Computed values

When V_O near the SiO2/4H-SiC(1-100) interface (d = 1.3 Å from interface 1 into a-SiO2, local coordination 2 × Si) is calculated with TASK (remark: one site in one model; its rebonding leaves an atom further out short of a bond; not converged with the cell's size; the same calculation in HSE06 missed its lab check), the effective correlation energy U (negative for negative-U behavior), charge state +1 is -2.13 eV.
We ran HSE06 on a Si vacancy near the interface of SiO2 on Si(001) (model 3) (4.9 Å into the Si from interface 1, at a site bonded to 4 Si) (remark: one site in one model; a nearby site is lower; a lower state of another sort isn't counted; a broken-symmetry spin state; this method missed its lab check) and found that its effective correlation energy U (negative for negative-U behavior), charge state +1 is 0.36 eV, its effective correlation energy U (negative for negative-U behavior), charge state 0 is 0.54 eV and its effective correlation energy U (negative for negative-U behavior), charge state -1 is 0.16 eV.
When interstitial O in amorphous In-Ga-Zn oxide (In:Ga:Zn = 1:3:6) (at a site where it rests at charge 0 as a peroxide ion, with O bonded to Zn at 1.92 Å, Zn at 1.95 Å, Zn at 2.24 Å, and O bonded to Zn at 1.98 Å, Zn at 2.10 Å) is calculated with DD-PBE0 (remark: a learned potential made the glass; not checked against measurements, and a related check on crystals missed; a single hole may be bound too weakly; one site in one model; includes a lasting rearrangement of the glass), the effective U of the defect is 0.08 eV.
When interstitial O near the interface of amorphous Al2O3 on amorphous SiO2 (0.7 Å into the amorphous SiO2 from interface 2, bonded to 1 Al + 1 Si at charge +1, bonded to 1 Al + 1 Si at charge -2) is calculated with HISS (remark: one site in one model; the defect moves or rebonds away from this site; its depth differs with its charge; the same calculation in HSE06 missed its lab check), the effective correlation energy U (negative for negative-U behavior), charge state 0 is 1.58 eV and the effective correlation energy U (negative for negative-U behavior), charge state -1 is 0.11 eV.
When N on O's site near the interface of amorphous HfO2 on amorphous In3GaZn2O8 (2.6 Å into the amorphous In3GaZn2O8 from interface 1, at a site bonded to 3 In + 1 Zn) is calculated with HISS (remark: one site in one model; includes a wider rearrangement of the stack; the same calculation in HSE06 missed its lab check), the effective correlation energy U (negative for negative-U behavior), charge state +1 is 0.40 eV and the effective correlation energy U (negative for negative-U behavior), charge state 0 is -0.55 eV.
When Mo replacing Al near the interface of an amorphous Al2O3 layer on amorphous InGa3Zn2O8 (d = 0.0 Å from interface 1 into a-InGa3Zn2O8, local coordination 5 × O) is calculated with r2SCAN (remark: one site in one model), the effective correlation energy U (negative for negative-U behavior), charge state +2 is 1.08 eV.
We ran r2SCAN on O-vacancy defect near the interface between Al2SiO5 and GaN(0001) (5.0 Å into a-Al2SiO5, interface 1 = Ga-face (0001) GaN in contact with Al2SiO5, site bonded to 2 Al + 1 Si) (remark: one site in one model; not converged with the cell's size; a lower structure may be missing; the same calculation in HSE06 missed its lab check) and found that its effective correlation energy U (negative for negative-U behavior), charge state +1 is -1.12 eV.
We ran r2SCAN on Al replacing Zr near the interface of an amorphous ZrO2 layer on amorphous Al2O3 (d = 0.7 Å from interface 1 into a-ZrO2, local coordination 7 × O) (remark: one site in one model; includes a wider rearrangement of the stack; involves a charge at which the stack's own anions bond to each other; not converged with the cell's size; the same calculation in HSE06 missed its lab check) and found that its effective correlation energy U (negative for negative-U behavior), charge state 0 is -1.01 eV.
When interstitial H near the interface of non-crystalline SiO2 on β-Ga2O3(010) (distance to interface 1 = 3.4 Å, in a-SiO2, CN(O) = 1 at q = +1, CN(Si) = 1 at q = -1) is calculated with TASK (remark: one site in one model; its depth differs with its charge; the same calculation in HSE06 missed its lab check), the effective correlation energy U (negative for negative-U behavior), charge state 0 is -2.64 eV.
We ran HSE06 on the arsenic vacancy near the interface between HfO2 and In-terminated InAs(001) (5.0 Å into the InAs from interface 1, the upper cation-terminated (001) face of InAs against HfO2, site bonded to 4 In) (remark: one site in one model; this method missed its lab check) and found that its effective correlation energy U (negative for negative-U behavior), charge state +2 is -0.62 eV, its effective correlation energy U (negative for negative-U behavior), charge state +1 is 1.09 eV, its effective correlation energy U (negative for negative-U behavior), charge state 0 is -0.30 eV and its effective correlation energy U (negative for negative-U behavior), charge state -1 is 0.59 eV.
When a vacancy on a Mo site near the interface of amorphous HfO2 on monolayer MoS2 (3.1 Å from interface 2 on the monolayer MoS2 side, 6-fold S-coordinated site) is calculated with r2SCAN+rVV10 (remark: one site in one model; the carrier is trapped on other atoms nearby; not converged with the cell's size; the same calculation in HSE06 missed its lab check), the effective correlation energy U (negative for negative-U behavior), charge state 0 is -0.09 eV, the effective correlation energy U (negative for negative-U behavior), charge state -1 is 0.48 eV, the effective correlation energy U (negative for negative-U behavior), charge state -2 is 0.45 eV and the effective correlation energy U (negative for negative-U behavior), charge state -3 is 0.48 eV.
When an O vacancy near the interface of HfO2/SiO2 on Si0.75Ge0.25(001) strained to Si (2.5 Å into the amorphous SiO2 from interface 1, the upper (001) face of Si0.75Ge0.25 against SiO2, at a site bonded to 2 Si) is calculated with HSE06 (remark: one site in one model; this method missed its lab check), the effective correlation energy U (negative for negative-U behavior), charge state +1 is -2.08 eV.
We ran HISS on interstitial O near the interface of amorphous SiO2 on amorphous InGaZnO4 (4.7 Å into the amorphous InGaZnO4 from interface 1, bonded to 1 In + 1 O + 1 Zn at charge +2, bonded to 1 Ga + 1 In + 1 Zn at charge -2) (remark: one site in one model; not converged with the cell's size; the same calculation in HSE06 missed its lab check) and found that its effective correlation energy U (negative for negative-U behavior), charge state -1 is -1.44 eV.
When V_Ge near the interface of SiO2 on a strain-relaxed Si0.25Ge0.75(001) substrate (6.1 angstroms inside the Si0.25Ge0.75 from interface 2, at a site with 3 Ge and 1 Si bonds) is calculated with HSE06 (remark: one site in one model; not converged with the cell's size; this method missed its lab check), the effective correlation energy U (negative for negative-U behavior), charge state 0 is 0.32 eV.
When an O vacancy near the interface of SiO2 on Si3N4 (model 2) (d = 3.2 Å from interface 1 into a-SiO2, local coordination 2 × Si) is calculated with r2SCAN (remark: one site in one model; the same calculation in HSE06 missed its lab check), the effective correlation energy U (negative for negative-U behavior), charge state +1 is -1.28 eV, the effective correlation energy U (negative for negative-U behavior), charge state 0 is 4.51 eV and the effective correlation energy U (negative for negative-U behavior), charge state -1 is 1.00 eV.
We ran TASK on N on O's site near the interface of Al2O3 on Al0.25Ga0.75N(0001) (2.9 Å into the amorphous Al2O3 from interface 2, the N face, (000-1), of Al0.25Ga0.75N against Al2O3, at a site bonded to 3 Al) (remark: one site in one model; its depth differs with its charge; the same calculation in HSE06 missed its lab check) and found that its effective correlation energy U (negative for negative-U behavior), charge state 0 is 1.80 eV.